Q: What does B3LYP give for a neutral O interstitial in sinoite (Si2N2O) (cell size N_atoms = 30)?
A: The calculated largest spacing between adjacent energy levels near the Fermi level is 6.529 eV and the calculated energy gap between occupied and unoccupied states is 6.529 eV.

Q: What does DFT (PBE) give for TiSiO4 (P321, trigonal)?
A: The mean electronic dielectric constant ε∞ is 2.743, the mean long-wavelength refractive index is 1.656 and the signed birefringence (nε − nω) is -0.004.

Q: What does DFT (LDA) give for a Ti2Ag(001) slab (I4/mmm, tetragonal) (slab thickness = 5.9 Å)?
A: The work function Φ is 4.4 eV.

Task: estimate the WC result for PbZrS3 (Pnma, orthorhombic) (remark: doubtful: it includes the strain energy of another functional's geometry).
Answer: enthalpy of formation -1.2 eV per atom

Q: What does PET-OMat-S (machine-learned potential) give for the (11-20) surface of YTaC2 (R-3m) (4.9 Å film)?
A: The surface energy σ is 2.6 J/m^2.

Task: estimate the DFT (PBEsol) result for an InGa2P3(11-20) slab (P3m1, trigonal) (slab thickness = 3.9 Å).
Answer: avg. NN distance rNN 2.323 Å, height difference between the highest and lowest nuclei in the film 2.705 Å and minimum distance between any two atoms 2.283 Å

Task: estimate the DFT (PBEsol) result for ordered Na0.5Li0.5Ta0.5Nb0.5O3 (R3, rhombohedral).
Answer: unit-cell parameter a 5.344 Å and c-axis lattice parameter 13.76 Å

Task: estimate the DFT (PBEsol) result for Th4O4SeS3 (I4mm).
Answer: volume per atom 18 Å3/atom

Task: estimate the DFT (PBE) result for a Nb2VSn(010) slab (Ama2, orthorhombic) (slab thickness = 7.3 Å).
Answer: surface energy σ 2.0 J/m^2

Task: estimate the SCAN result for a Si2CGe(11-20) slab (P3m1, trigonal) (slab thickness = 10.3 Å).
Answer: DOS within ~0.2 eV of EF 0.155 states/eV per atom

Task: estimate the DFT (PBE) result for CdCuSe2 (R3m, rhombohedral) (remark: without LO-TO splitting).
Answer: ω_max(Γ) 184 cm^-1

Task: estimate the DFT (PBEsol) result for substitutional C on the N site in rock-salt HfN (Fm-3m, cubic) (1 of 16 replaced).
Answer: DOS within ~0.4 eV of EF 0.298 states/eV per atom

Task: estimate the RPBE result for a neutral Ti-site vacancy in TiMo3N4 (P-6m2, hexagonal) (32-atom simulation cell, with respect to the elemental phases) (remark: doubtful: it includes the strain energy of another functional's geometry).
Answer: E_form 2.7 eV

Q: What does DFT (LDA) give for a 2D sheet of Sc2Se2Te (R3m, rhombohedral) (1L nanosheet) (remark: doubtful)?
A: The ionization potential is 5.7 eV.

Q: What does DFT (PBE) give for a Nb(111) slab (slab thickness = 8.6 Å)?
A: The work function Φ is 3.7 eV.
In experiments on it, the work function is 4.36 eV (bcc, single crystal, (111) face).

Q: What does PET-MAD-S 1.6 (machine-learned potential) give for Mg2Zn2HF7 (Cm, monoclinic)?
A: The bulk modulus is 92 GPa.